SrPdAgAs2 [P4/nmm, No. 129], (100) facet, t_film = 6.6 Å | r²SCAN+D3(BJ)-ATM | mean density of states in a window of roughly ±0.2 eV centred on E_F 0.653 states/eV per atom
CaFeO2Cl [C2/m, No. 12] | PBEsol+DMFT (remark: not the ground state) | maximum dynamically screened moment of a d shell in the paramagnetic state 4.703 Bohr magnetons | maximum equal-time d-shell moment 4.730 Bohr magnetons
InGa2B2P5 [R3m, No. 160], (11-20) facet, t_film = 5.4 Å | hybrid DFT (HSE06) (remark: doubtful: the cells may differ in a second way, such as a distortion that only some of them made, so their differences needn't come from the stated change) | computed E_g^dir 0.666 eV
ScIn2AlN4 [P2/m, No. 10], zinc substituting for aluminum (Zn_Al), 1 out of 4 | DFT (r2SCAN) | max. atomic spin moment m_s 0.089 Bohr magnetons
Ag8Sn3 [C2/m], (100) surface, 4.5 Å film | hybrid DFT (HSE06) | vacuum work function 4.22 eV
HfSn2PtS8 [C2/m, No. 12] | r²SCAN+SOC | computed widest gap in the density of states around E_F 0.956 eV | computed energy of the lowest unoccupied state relative to the highest occupied state 0.956 eV
MgHgSe2 [Cm, No. 8], (010) facet, t_film = 4.3 Å | DFT (LDA) | electron affinity χ 4.00 eV
TiV2, (110) surface slab, ~9 Å thick, outermost Ti replaced by Sc | DFT (r2SCAN) | mean density of states in a window of roughly ±0.2 eV centred on E_F 1.482 states/eV per atom
Ta4TiNb4 [Fmmm] | hybrid DFT (HSE06) | mean density of states in a window of roughly ±0.4 eV centred on E_F 1.171 states/eV per atom | energy of mixing ΔE_mix (reference states: Ta5Nb4 and Ti5Nb4, both in space group Fmmm) 13.78 meV atom⁻¹
Li2SrSe2 [P-3m1, No. 164], (11-20) facet, t_film = 10.7 Å | TPSS (remark: doubtful: it includes the strain energy of another functional's geometry) | surface energy γ 0.54 J/m^2
TaNbW2S8 [P3m1], neutral Li interstitial, 36-atom cell | DFT (r2SCAN) | mean density of states in a window of roughly ±0.4 eV centred on E_F 0.425 states/eV per atom
VNiSi [Pnma, No. 62], (100) facet, t_film = 5.9 Å | hybrid DFT (HSE06) | mean density of states in a window of roughly ±0.2 eV centred on E_F 0.401 states/eV per atom
VRuO3 [P-1, No. 2] | DFT-PBEsol | V/N 9.8 Å³ per atom
CaMg3Bi3 [R-3, No. 148], neutral interstitial oxygen atom (O_i), simulation box of 28 atoms | DFT-PBEsol | mean density of states in a window of roughly ±0.4 eV centred on E_F 0.316 states/eV per atom
Sc2ZnN [Cmcm, No. 63], (110) facet, t_film = 9.3 Å | GAM | vacuum work function 2.61 eV
MgYAl4 [Immm] | DFT-PBEsol | lowest zone-center optical phonon frequency (negative if imaginary) 28.35 1/cm